First-principles data

CdRb$_{2}$O$_{2}$ [Pbcn, no. 60] by r2SCAN+rVV10 → ρ$_{calc}$ 5.06 g/cm3, energy above the lowest-energy combination of other phases -20 meV per atom, E$_{coh}$ per atom 3.03 eV per atom
Cu$_{2}$CaSi [P6$_{3}$/mmc, no. 194] by r2SCAN → ρ$_{calc}$ 4.58 g/cm3, energy above the lowest-energy combination of other phases -4 meV per atom, E$_{coh}$ per atom 3.98 eV per atom, DOS(E$_{F}$) 0.30 per eV per atom
In$_{3}$ZnZr$_{2}$ [Cmmm, no. 65] by r2SCAN+rVV10 → ρ$_{calc}$ 7.97 g/cm3, energy above the lowest-energy combination of other phases 5 meV per atom, E$_{coh}$ per atom 4.01 eV per atom, DOS(E$_{F}$) 0.41 per eV per atom
Cs3Mo2Br9 [P63/mmc] by r2SCAN+U+rVV10 → ρ$_{calc}$ 4.63 g/cm3, energy above the lowest-energy combination of other phases -71 meV per atom
TlBS$_{2}$ [R$\bar{3}$m, no. 166] by r2SCAN+rVV10 → ρ$_{calc}$ 5.66 g/cm3, energy above the lowest-energy combination of other phases -30 meV per atom, E$_{coh}$ per atom 4.26 eV per atom
ZnCuKTe$_{2}$ [Cm, no. 8], treated as non-magnetic by r2SCAN+rVV10 → ρ$_{calc}$ 5.27 g/cm3, E$_{coh}$ per atom 2.95 eV per atom; vs lab value: ZnCuKTe2 (tetragonal, I4/mmm): density 5.172 g/cm³ (X-ray density)
CuGeAsS [R3m, no. 160] by r2SCAN → ρ$_{calc}$ 5.03 g/cm3, energy above the lowest-energy combination of other phases -18 meV per atom, E$_{coh}$ per atom 3.65 eV per atom
MgCa$_{2}$Na$_{4}$Si$_{2}$N$_{6}$ [C2/m, no. 12] by r2SCAN → ρ$_{calc}$ 2.94 g/cm3, energy above the lowest-energy combination of other phases 68 meV per atom, E$_{coh}$ per atom 4.06 eV per atom
NaTlO [P63mc] by r2SCAN → ρ$_{calc}$ 6.72 g/cm3, energy above the lowest-energy combination of other phases 15 meV per atom, E$_{coh}$ per atom 3.06 eV per atom
zinc-blende magnesium selenide by r2SCAN → ρ$_{calc}$ 3.26 g/cm3, energy above the lowest-energy combination of other phases 5 meV per atom, E$_{coh}$ per atom 3.59 eV per atom; vs lab value: MgSe (cubic): density 4.2 g/cm³; MgSe (phase not stated): cohesive energy 662 kJ/mol, or 3.43 eV per atom (heats of formation)
β1-trinickel silicide by r2SCAN → ρ$_{calc}$ 8.15 g/cm3, energy above the lowest-energy combination of other phases -19 meV per atom, E$_{coh}$ per atom 5.09 eV per atom, DOS(E$_{F}$) 0.51 per eV per atom; vs lab value: density 7.905 g/cm³ (Cu3Au type)
Ti3Bi2 [P4/nmm] by r2SCAN → ρ$_{calc}$ 7.84 g/cm3, energy above the lowest-energy combination of other phases 194 meV per atom, E$_{coh}$ per atom 3.78 eV per atom, DOS(E$_{F}$) 0.40 per eV per atom
Au$_{2}$Sc [Imma, no. 74] by r2SCAN → ρ$_{calc}$ 12.36 g/cm3, energy above the lowest-energy combination of other phases 199 meV per atom, E$_{coh}$ per atom 4.27 eV per atom, DOS(E$_{F}$) 0.41 per eV per atom
Hf2CBi [P63/mmc] by r2SCAN → ρ$_{calc}$ 13.25 g/cm3, energy above the lowest-energy combination of other phases 24 meV per atom, E$_{coh}$ per atom 6.36 eV per atom, DOS(E$_{F}$) 0.41 per eV per atom
InMg$_{2}$CuSe$_{4}$ [I$\bar{4}$2m, no. 121] by r2SCAN → ρ$_{calc}$ 4.43 g/cm3, energy above the lowest-energy combination of other phases 20 meV per atom, E$_{coh}$ per atom 3.47 eV per atom
Nb$_{5}$Sr$_{4}$O$_{15}$ [C2/m, no. 12] by r2SCAN → ρ$_{calc}$ 5.45 g/cm3, energy above the lowest-energy combination of other phases 1 meV per atom, E$_{coh}$ per atom 6.54 eV per atom, DOS(E$_{F}$) 0.21 per eV per atom
SnIn$_{2}$ZnP$_{4}$ [I$\bar{4}$, no. 82] by r2SCAN+rVV10 → ρ$_{calc}$ 4.67 g/cm3, energy above the lowest-energy combination of other phases 3 meV per atom, E$_{coh}$ per atom 3.38 eV per atom
BiSc$_{2}$Te [Pbcm, no. 57] by r2SCAN+rVV10 → ρ$_{calc}$ 6.71 g/cm3, energy above the lowest-energy combination of other phases -16 meV per atom, E$_{coh}$ per atom 4.50 eV per atom, DOS(E$_{F}$) 0.49 per eV per atom
Bi$_{4}$AuRh [C2/m, no. 12] by r2SCAN+rVV10 → ρ$_{calc}$ 12.16 g/cm3, energy above the lowest-energy combination of other phases 15 meV per atom, E$_{coh}$ per atom 3.41 eV per atom, DOS(E$_{F}$) 0.43 per eV per atom
V3Al2C [P4132] by r2SCAN → ρ$_{calc}$ 4.97 g/cm3, energy above the lowest-energy combination of other phases 25 meV per atom, E$_{coh}$ per atom 5.27 eV per atom, DOS(E$_{F}$) 0.51 per eV per atom
zirconium carbosulfide MAX phase [P6$_{3}$/mmc, no. 194] by PBEsol → ρ$_{calc}$ 6.26 g/cm3, energy above the lowest-energy combination of other phases -60 meV per atom, DOS(E$_{F}$) 0.17 per eV per atom; vs lab value: density 6.2 g/cm³
Cu$_{2}$SiSe$_{3}$ [Cc, no. 9] by optB88-vdW → ρ$_{calc}$ 5.07 g/cm3, energy above the lowest-energy combination of other phases 12 meV per atom; vs lab value: density 5.237 g/cm³ (β, monoclinic, X-ray density)
CrB-type manganese monoboride by r2SCAN → ρ$_{calc}$ 6.54 g/cm3, energy above the lowest-energy combination of other phases 11 meV per atom, E$_{coh}$ per atom 5.17 eV per atom, DOS(E$_{F}$) 0.31 per eV per atom; vs lab value: MnB (FeB type, Pnma): density 6.45 g/cm³ (directly measured, not X-ray, direct density measurement)
CsNO$_{3}$ (cesium nitrate) [Pmmn, no. 59] by r2SCAN → ρ$_{calc}$ 3.69 g/cm3, energy above the lowest-energy combination of other phases -142 meV per atom, E$_{coh}$ per atom 3.87 eV per atom; vs lab value: CsNO3 (α): density 3.685 g/cm³ (293 K)